## SiO<sub>2</sub> on fully strained Si<sub>0.75</sub>Ge<sub>0.25</sub>(110) (a<sub>∥</sub> = a_Si), Si dangling bond (backed by three Si, a centre of the Pb family) with added Cl near the interface, z = 0.8 Å into Si<sub>0.75</sub>Ge<sub>0.25</sub>, with z = 0 at interface 2
hybrid DFT (HSE06) results
remark: one site in one model; shallow levels aren't counted; a lower structure may be missing
charge state stable throughout the band gap of Si<sub>0.75</sub>Ge<sub>0.25</sub>: 0.00 e

## C on Si's site near the interface of pseudomorphic Si0.75Ge0.25 on Si(001), 2.1 Å into the Si0.75Ge0.25 from interface 1, at a site bonded to 4 Si
DFT (r2SCAN) results
remark: one site in one model; shallow levels aren't counted
charge state stable throughout the band gap of Si<sub>0.75</sub>Ge<sub>0.25</sub>: 0.00 e